First-principles data

With B3LYP-D4/C-PCM, we obtain for the third saddle point on the path for oxidation of the Al-P bond of the Al(OH)2(H2O)-PH2 cluster (AlP model) by H2O2 in water (3 further explicit waters, etchant at 1 mol/L, multistep oxidation; at this point: 2 H transfers) an Al-P bond distance (bond to the leaving group) of 2.829 Å and an imag. freq. (abs. value) of 1111 cm-1.